Relaxed structures from a DFT study of an O vacancy near the interface of amorphous ZrO2 on amorphous SiO2

They can include metastable forms and reference structures, such as a clean host or a free molecule. Learned potentials proposed many of the starting structures, and made any amorphous part.

A periodic cell (O299Si70Zr80, charge -1, net moment 1 μB), relaxed in HSE06:
449
Lattice="11 11 0 -11 11 0 0 0 24.5741" pbc="T T T"
O -3.949 14.701 0.092
O 7.035 14.697 0.08
Zr -2.97 18.369 0.12
Zr -2.959 7.397 0.156
Si -2.997 13.378 0.204
Si 8.018 13.402 0.212
Zr -7.782 10.747 0.338
Zr 3.337 10.787 0.269
O 0.723 19.658 0.438
O 1.156 3.329 0.552
O 0.76 8.781 0.551
O 1.213 14.291 0.588
O -3.967 12.262 0.93
Zr -6.685 7.619 0.967
Zr 4.322 7.59 0.956
O 7.075 12.273 0.952
O -1.687 2.846 1.106
O -1.694 13.812 1.095
Zr -0.406 4.701 1.186
O 6.237 8.024 1.219
Zr -0.393 15.661 1.179
Zr -0.251 21.274 1.221
O -4.779 8.026 1.258
O -9.504 11.284 1.296
O 1.663 11.281 1.331
O -1.991 8.742 1.449
Zr -0.175 10.425 1.411
O -1.982 19.743 1.395
O -2.291 5.89 1.543
Zr -3.737 10.104 1.542
Zr 7.285 10.127 1.504
O -2.282 16.853 1.472
O 3.496 9.311 1.921
O 4.004 11.924 1.92
O -7.68 9.285 1.981
O -1.98 11.16 2.044
O 9.107 11.175 2.019
O -7.133 11.872 2.026
Zr 2.244 13.135 2.121
Zr -8.763 13.181 2.096
O 0.661 5.897 2.337
O 0.638 16.891 2.336
O -6.734 14.368 2.446
O 3.426 6.705 2.535
O 3.447 17.716 2.549
O 4.176 14.4 2.583
Zr -5.334 12.933 2.722
Zr 5.682 12.99 2.77
O -5.178 10.799 2.941
O 0.201 20.091 2.942
O 0.291 1.765 3.022
O 0.208 9.127 3.031
O 5.871 10.838 2.966
O 0.178 12.448 2.952
O -3.624 14 3.009
O 7.417 14.036 3.03
Zr -1.69 1.95 3.165
Zr -1.736 12.912 3.159
O -1.198 15.154 3.239
Zr -3.155 15.979 3.158
O -1.163 4.172 3.261
Zr -3.084 5.009 3.256
Zr 1.645 7.634 3.346
O 7.553 9.156 3.308
Zr 1.665 18.671 3.311
O 1.932 3.706 3.45
O -3.464 9.153 3.376
Zr -1.655 19.283 3.443
Zr -1.655 8.3 3.481
O 1.543 14.497 3.469
Zr -7.372 10.511 3.626
Zr 3.739 10.486 3.556
O -5.07 16.474 3.633
Zr 3.885 4.975 3.676
O -5.023 5.512 3.696
Zr 4.002 16.089 3.757
O 2.564 12.05 3.983
O -2.689 17.646 4.293
Zr 0.469 4.94 4.411
O -2.669 6.68 4.407
O -2.819 11.616 4.429
O 8.229 11.6 4.397
Zr 0.366 16.014 4.385
O -0.095 7.11 4.485
O 2.758 8.816 4.541
O -0.082 18.132 4.484
O -8.337 8.817 4.613
O 2.224 6.039 4.716
O -5.717 12.649 4.651
O 5.374 12.735 4.695
O 2.194 16.998 4.668
Zr -4.351 10.143 4.898
Zr 6.728 10.127 4.893
Zr 1.176 2.065 4.984
Zr 1.141 13.017 5.069
O -0.998 13.363 5.228
O -1.062 2.347 5.27
O -6.35 10.204 5.298
O 4.729 10.203 5.259
O -1.748 20.06 5.347
O -1.692 9.088 5.39
O -6.992 14.938 5.424
O 3.866 14.892 5.408
O -3.379 4.444 5.513
O -4.847 8.211 5.541
O 6.201 8.213 5.513
O -3.401 15.411 5.457
Zr -4.46 17.243 5.639
O 4.519 6.361 5.686
O -10.71 11.204 5.651
O 0.295 11.19 5.716
O 4.496 17.303 5.668
Zr -4.438 6.255 5.759
O 1.255 14.908 5.894
O 1.407 3.912 5.961
O -0.782 5.286 6.128
Zr -1.784 11.361 6.144
Zr 9.226 11.43 6.143
O -0.849 16.315 6.069
Zr 4.175 8.407 6.235
Zr -1.133 7.296 6.311
Zr -6.861 8.389 6.251
Zr -1.167 18.325 6.313
Zr -6.518 13.2 6.43
Zr 4.468 13.21 6.433
Zr -1.947 3.664 6.647
Zr -1.989 14.655 6.609
Zr 2.834 5.19 6.699
O -8.502 12.62 6.689
O 2.434 12.647 6.708
Zr 2.756 16.17 6.684
O -3.692 10.669 6.754
O 7.327 10.695 6.751
O -2.963 17.739 7.107
O -2.924 6.763 7.154
O 0.496 8.065 7.234
Zr -10.098 10.144 7.174
Zr 0.898 10.107 7.242
O 0.468 19.093 7.213
O -2.58 12.835 7.251
O 8.394 12.866 7.282
O 2.835 9.728 7.411
O -8.183 9.688 7.451
O 3.204 7.054 7.598
O 4.903 11.565 7.632
O 3.182 18.016 7.577
O -6.09 11.558 7.656
O -5.028 13.86 7.707
O 5.928 13.887 7.693
O -1.119 10.354 7.841
O 9.898 10.362 7.8
O 3.487 3.676 8.04
O -5.898 8.741 8.003
O 5.12 8.757 8.003
O 3.435 14.694 8.034
O 1.239 16.547 8.103
O 0.068 3.034 8.173
O 1.305 5.518 8.153
O -5.159 5.765 8.224
O 0.083 14.024 8.169
Zr -4.201 11.964 8.335
Zr 6.79 11.979 8.33
O -5.2 16.742 8.279
O -2.151 15.268 8.532
Zr 1.879 2.25 8.566
O -2.164 4.245 8.601
Zr 1.867 13.237 8.637
O -9.993 11.412 8.732
O 1.016 11.388 8.784
Zr 1.688 7.411 8.922
Zr 1.671 18.447 8.894
Zr -3.21 17.022 9.038
Zr -3.187 6.03 9.075
Zr -6.987 10.358 9.077
Zr 4.023 10.358 9.065
Zr -0.151 15.636 9.339
Zr -0.13 4.63 9.365
O -1.182 6.503 9.378
Zr -6.087 7.368 9.448
Zr 4.904 7.369 9.438
Zr -5.852 14.983 9.37
Zr 5.138 15.001 9.363
O -1.208 17.509 9.373
O -4.917 10.436 9.722
O 6.09 10.451 9.711
O -7.629 12.297 9.657
O 3.403 12.308 9.652
O -7.802 8.5 9.779
O 3.196 8.529 9.77
O 0.429 8.912 9.765
Zr -0.83 10.752 9.826
Zr 10.181 10.766 9.796
O -2.554 12.078 9.759
O 8.452 12.086 9.751
O 0.429 19.927 9.755
O -4.055 7.602 9.927
O 6.943 7.595 9.915
O 3.767 5.813 10.083
O 3.811 16.787 10.068
O -5 13.19 10.187
O 6.007 13.211 10.166
O -4.093 4.614 10.31
O -4.058 15.588 10.301
O 1.43 3.557 10.45
O 1.423 14.565 10.428
O 1.079 6.258 10.627
O 1.087 17.274 10.598
Zr -2.997 13.858 10.72
Zr 8.025 13.887 10.678
O -1.917 9.268 10.797
O 9.079 9.276 10.761
O -1.128 3.713 11.026
O -1.149 14.711 11
Zr -0.586 18.654 11.043
Zr -0.581 7.637 11.058
Zr -3.931 9.36 11.115
Zr 7.072 9.363 11.098
O -0.095 0.935 11.166
O -0.107 11.949 11.174
O 4.024 14.648 11.162
O -6.96 14.652 11.165
O -5.874 8.329 11.443
O 5.128 8.337 11.434
O -7.111 10.579 11.438
O 3.903 10.593 11.427
Zr 2.618 5.075 11.588
Zr -6.785 12.671 11.553
Zr 4.233 12.675 11.557
Zr 2.621 16.08 11.586
Zr 0.287 2.615 12.046
O -2.06 6.613 12.035
Zr 0.276 13.636 12.027
O -2.037 17.643 12.071
O -3.652 10.859 12.332
O 7.351 10.855 12.322
Si -6.806 9.296 12.366
Si 4.192 9.306 12.352
O -8.598 12.912 12.537
O 2.396 12.899 12.512
O -3.083 13.382 12.595
O 7.952 13.381 12.552
O 0.382 18.84 12.73
O 0.382 7.746 12.753
O 5.508 12.591 13.045
O -3.736 8.188 13.141
O -5.524 12.569 13.055
O 1.01 15.357 13.15
O 0.958 4.33 13.217
O 3.479 5.911 13.184
O 7.256 8.205 13.151
O -8.048 8.677 13.199
O 2.926 8.702 13.158
Si -3.97 12.164 13.214
Si 7.063 12.177 13.189
O 3.484 16.881 13.199
Si -2.622 7.017 13.466
Si -2.603 18.069 13.493
O -5.783 9.726 13.585
O 5.205 9.74 13.579
O 0.32 1.844 13.914
O 0.308 12.893 13.894
Si -9.141 12.417 14.011
Si 1.837 12.425 13.985
O 1.948 10.853 14.139
O -8.968 10.85 14.166
O -3.316 5.823 14.298
Si 0.056 7.553 14.309
Si -4.827 8.648 14.301
Si 6.168 8.679 14.308
Si 0.07 18.608 14.283
O -1.55 7.749 14.443
O -1.361 15.175 14.439
O -3.279 16.887 14.357
Si 4.317 6.063 14.546
Si 2.287 9.349 14.513
O -1.53 18.82 14.455
O -1.385 4.161 14.612
O -5.63 7.288 14.568
O 5.355 7.328 14.607
Si -8.67 9.342 14.553
Si 0.234 15.577 14.592
Si 4.326 17.031 14.561
Si 0.218 4.55 14.675
O 7.49 11.909 14.727
O -3.553 11.889 14.752
O -5.926 15.642 14.771
O 5.037 15.59 14.816
O 0.412 6.128 14.943
O 0.423 17.154 14.852
O 0.95 8.651 15.072
O -8.226 13.139 15.11
O 2.753 13.147 15.081
O 0.976 19.662 15.089
Si -2.592 15.779 15.32
Si -2.663 4.805 15.384
O -3.952 9.353 15.464
O 7.059 9.393 15.459
O 3.356 9.314 15.72
O -7.623 9.295 15.784
O 3.46 6.297 15.922
Si -3.388 10.827 15.934
Si 7.707 10.847 15.901
O -3.777 14.829 15.915
O 7.18 14.814 15.971
O 0.683 14.881 15.979
O 3.527 17.323 15.962
O 0.706 3.849 16.051
Si -5.39 14.941 16.13
Si 5.561 14.876 16.178
O 9.258 10.896 16.402
O -6.037 13.486 16.426
O -1.868 10.888 16.513
O 4.891 13.422 16.471
O -2.085 5.647 16.638
Si -7.568 12.999 16.571
Si 3.333 12.985 16.575
O -1.865 16.441 16.599
O 0.221 12.459 17.029
O 0.361 1.391 17.06
O -7.763 11.512 17.135
O 3.007 11.503 17.1
Si 3.35 9.944 17.203
O -4.302 11.241 17.195
O 6.912 11.278 17.23
Si 0.934 2.908 17.334
Si -7.632 9.927 17.266
Si 0.836 13.959 17.289
Si 4.164 6.202 17.383
O -5.926 15.85 17.381
O 5.021 15.766 17.438
Si 4.295 17.223 17.394
O 2.537 2.901 17.576
O -5.451 7.231 17.583
Si 10.045 11.62 17.629
O 2.435 13.911 17.558
O 5.217 7.389 17.698
Si -1.052 11.68 17.672
O 4.795 9.916 17.828
O -6.251 9.679 18.009
Si -2.053 5.744 18.238
O -8.685 9.147 18.212
O 2.411 9.056 18.165
Si -2.13 16.728 18.155
O -3.473 17.542 18.304
Si -4.855 10.332 18.389
Si 6.196 10.395 18.352
O -1.922 12.833 18.436
O 9.204 12.761 18.443
O 3.042 6.437 18.527
O 3.241 17.617 18.55
O 0.093 14.494 18.635
O 0.224 3.401 18.709
O -0.72 6.512 18.717
O -3.926 9.049 18.719
O 6.989 9.036 18.74
O -0.91 17.589 18.728
O -3.268 6.559 18.835
Si 6.401 7.53 18.788
O 10.382 10.514 18.765
O -0.634 10.649 18.849
O -2.22 4.283 18.879
Si -4.5 7.538 18.853
O -2.348 15.36 18.973
Si 2.616 7.852 19.236
Si -1.267 3.062 19.262
Si -1.369 14.124 19.255
Si 2.585 18.93 19.261
O -5.023 11.239 19.693
O 6.014 11.293 19.659
O 1.199 18.485 19.868
O 1.24 7.623 19.982
Si -0.301 7.241 20.092
Si -0.348 18.21 20.093
O 5.944 7.114 20.289
O -5.214 7.262 20.273
Si -1.113 10.224 20.342
Si 9.924 10.204 20.289
O 3.686 8.333 20.368
O -1.105 8.614 20.403
O -7.49 8.443 20.504
O -1.074 19.606 20.482
O 8.447 10.761 20.614
O -2.602 10.746 20.678
O -1.331 2.877 20.882
Si -4.01 11.489 20.909
Si 7.04 11.501 20.869
O -1.368 13.878 20.868
O -3.821 13.075 21.025
O 7.219 13.082 21.029
O -0.527 6.213 21.327
Si 4.745 7.532 21.3
Si -6.364 7.624 21.339
O -0.549 17.148 21.303
O -0.043 21.943 21.299
O -0.119 10.909 21.426
Si -2.669 13.848 21.843
Si -2.637 2.862 21.852
O 3.962 6.255 21.907
O 3.912 17.306 21.933
O -3.204 4.328 22.208
O 6.336 10.927 22.187
O -4.724 10.964 22.246
O -3.222 15.316 22.209
O -5.661 8.519 22.509
O 5.394 8.484 22.461
O 1.048 18.503 22.737
O 1.026 1.863 22.808
O 1.02 7.574 22.832
Si -10.555 11.337 22.781
O 1.013 12.901 22.811
Si -0.355 6.662 22.878
Si 0.435 11.369 22.867
O -5.809 15.205 22.911
O 5.2 15.261 22.888
Si -0.327 17.583 22.852
O 2.601 4.098 22.995
O 2.603 15.138 23.016
Si 3.872 5.135 23.094
O -9.278 10.274 23.126
Si 3.876 16.173 23.105
Si 6.131 9.726 23.21
O 1.732 10.321 23.171
O -1.6 7.546 23.339
Si -4.936 9.759 23.268
O -2.463 13.062 23.26
O 8.564 13.085 23.273
O -1.569 18.457 23.342
Si -4.307 4.639 23.365
Si -4.321 15.618 23.369
Si 1.98 13.827 23.75
Si 1.588 19.668 23.683
Si 1.956 2.815 23.759
O -4.197 6.165 23.786
Si 1.583 8.731 23.771
O -4.235 17.154 23.765
O -0.261 5.441 23.939
O 10.405 11.006 23.939
O -0.196 16.369 23.919
O -3.559 9.378 24.032
O 7.502 9.353 23.986
O -7.852 8.623 24.112
O 3.168 8.643 24.109
O -0.532 11.107 24.102
O 3.105 12.825 24.346
O -7.942 12.814 24.421
O 3.908 5.93 24.491
O -5.82 10.29 24.533
O 5.278 10.3 24.475
O 3.937 16.951 24.515
